Calculated properties

Within transition-state theory on HSE06-D3(BJ)//r2SCAN+rVV10, the reaction Ru(chd)(CO)2* + H2 → Ru(chd)(CO)(H2)* + CO (with the co-reactant's H-H bond parted) on amorphous SiO2 with 4.1 OH per nm², carrying the product of Ru(chd)(CO)3 → Ru(chd)(CO)2* + CO (1.45 nm² surface unit cell, gas-phase pressure of 10 Pa) (remark: not checked against measurements; a higher saddle may lie on the way; one patch of a glass that a learned potential made; the precursor's own reaction is doubtful; the slab has a lower form) is found to have a base-10 logarithm of the per-site net rate in s⁻¹ at 150 °C, assuming no competing reactions of -13.2, a base-10 logarithm of the per-site net rate in s⁻¹ at 250 °C, assuming no competing reactions of -10.1, a base-10 logarithm of the per-site net rate in s⁻¹ at 350 °C, assuming no competing reactions of -7.9 and a base-10 logarithm of the per-site net rate in s⁻¹ at 450 °C, assuming no competing reactions of -6.4. A Zn atom (neighbours O at 1.92, 1.99, 2.01 and 2.01 Å; H at 1.76 Å; nearest metal Zn at 2.79 Å; 1.76 Å from the defect) at interstitial H (charge 0; as H on metal; nearest metals Zn at 1.7 Å, Zn at 1.8 Å, In at 2.4 Å, Zn at 2.5 Å and In at 3.2 Å) in amorphous InGaZnO4 was studied in HSE06 on r2SCAN geometries (remark: a learned potential made the glass; this form is never the stable one in HSE06), where its s-projected atomic spin population (PAW sphere) equals -0.010 electrons, its atomic p spin population (PAW sphere) equals -0.002 electrons and its l = 2 spin population in the atom's PAW augmentation sphere equals 0.059 electrons. Within rev-vdW-DF2//r2SCAN+rVV10, the reaction HBr(g) → Br(surface) + 1/2 H2(g) on initially bare Ru(0001), after adsorbing 7.9 Br per nm² (0.76 nm² cell) (remark: r2SCAN+rVV10 missed its lab check) is found to have an avg. reaction energy, zero to current coverage of -1.57 eV. The reaction OH(surface) + 1/2 F2(g) → F(surface) + 1/2 O2(g) + 1/2 H2(g) on hydroxylated α-Al2O3(0001) with 15.3 bridging OH/nm², after substitution of 5.1 OH/nm² by F (lateral cell area of 1.37 nm²) was studied in rev-vdW-DF2//r2SCAN+rVV10 (remark: not checked against measurements), where its avg. reaction energy, zero to current coverage equals -0.94 eV. The model's 23 Al atoms bonded to five O in the amorphous Al2O3 in a stack of a-Al2O3 on a-InGaZnO4 was studied in PBEsol on HSE06 geometries (remark: atoms' shifts narrowly missed their lab check; one small model of the interface; the frozen core made Al's shifts 12% off in test molecules), where its average initial-state aluminum 2p core-level binding energy shift with respect to the mean line position within the amorphous Al2O3 equals 0.07 eV, its lower end of the range of initial-state Al 2p binding energy shifts from the average line inside the amorphous Al2O3 equals -0.77 eV and its max. initial-state Al 2p BE shift (vs. mean BE inside the a-Al2O3) equals 0.80 eV. A N_O-N_O pair in monoclinic HfO2 (charge -1, spin 1/2, on the O site with 4 Hf at a mean 2.20 Å and the O site with 4 Hf at a mean 2.20 Å, about Ci symmetry, nucleus: O with 4 Hf at 2.14 to 2.26 Å, 2.78 Å from the atom with the most spin, mean of 2 alike) was studied in r2SCAN on HSE06 geometries (remark: this charge is never the stable one; in a test radical the isotropic part was over 25% off the all-electron value), where its ¹⁷O hyperfine coupling (Axx + Ayy + Azz)/3 equals -5.26 MHz and its oxygen-17 anisotropic hyperfine constant b, defined by A∥ = a + 2b equals -3.01 MHz. the bcc-Mo Σ5 (001) twist grain boundary containing Ti (segregant areal density 1.01 nm^-2) was studied in PBEsol (remark: the same calculation in r2SCAN missed its lab check; the solute's site lies off the boundary plane), where its segregation energy at the most stable site, relative to the most stable site in bulk Mo (negative = bound) equals 0.18 eV. Within HSE06-D3(BJ)//r2SCAN+rVV10 with a ωB97M-V cluster correction, the etch step (*Si)GeHCl2 + HCl(g) → *SiH + GeHCl3(g) (HCl breaking the last Ge-Si back bond) on (111)-oriented silicon in which every top surface atom carries one H atom (periodic slab with a lateral area of 1.15 nm²) (remark: not checked against measurements) is found to have an adsorption energy E_ads before reaction (negative = exothermic) of -0.24 eV, a net energy change from isolated reactants to isolated products of 0.07 eV, an energy of the adsorbed products relative to the separated reactants of -0.28 eV and a desorption energy E_des of the volatile product of 0.35 eV. Within rev-vdW-DF2, cyclo[CH(SiH2)CHCHCHCH]* to cyclo[CH(SiH)CHCHCHCH]* + H* over Ni-terminated δ-Ni2Si(100) (axes b < a < c) is found to have a Si-H bond length in the transition state (breaking bond) of 2.16 Å, a transition-state imaginary-mode wavenumber with immobile slab atoms, sign dropped of 511 cm-1, a net charge on the adsorbate at the saddle point (Bader partitioning) of -0.07 e and a ΔE_ZPE‡ for the forward reaction of -0.06 eV.